O vacancy–N complex near the amorphous Al2O3/bixbyite In2O3(001) interface, 0.1 Å from interface 1 on the amorphous Al2O3 side / TASK (remark: one site in one model; shallow levels aren't counted; includes a wider rearrangement of the stack) / stable charge with the Fermi level at the VBM of bixbyite In2O3 3 e / stable charge with the Fermi level at the CBM of bixbyite In2O3 -1 e